We ran r²SCAN on YMoN2 in P63/mmc (no spin) and found that its density ρ is 7.48 g/cc, its atomization energy per atom is 5.81 eV/atom and its total DOS at the Fermi energy is 0.896 per eV per atom.
When SrCu₉Zn₂ in I4₁/amd is calculated with r²SCAN, the cell volume per atom is 14.0 Å^3/atom.
We ran r²SCAN on Cu₄SbP₁₀ in R3m and found that its cell volume per atom is 18.0 Å^3/atom.
We ran HSE06, as a correction to r2SCAN+rVV10 on the (112̄0) surface of 6H-SiC (atoms: as cut) and found that its IP (HSE06) is 6.23 eV and its electron affinity (EA) from the HSE06 hybrid functional is 3.32 eV. Experimentally, SiC (6H, P63mc) has an electron affinity of 3.9 eV. Experimentally, SiC (phase not stated) has an ionisation energy of 6.5 eV (approximate value).
We ran HSE06 on Bi5Al3Br12 in R-3c and found that its calculated direct band gap is 2.21 eV and its calculated Eg (with SOC) is 1.83 eV.
When FeCo₇ in P6̄m2 is calculated with r²SCAN, the surface energy for the energetically favored orientation and termination is 2.21 J/m² and the WF of the most easily formed facet in its most stable termination is 4.97 eV.
We ran r²SCAN on the (101̄2) surface of MnCoGa in P3̄m1 and found that its WF is 4.29 eV.
When Na₃Au₂Sn in Fmm2 is calculated with r²SCAN, the G is 11 GPa and the tensile modulus is 29 GPa.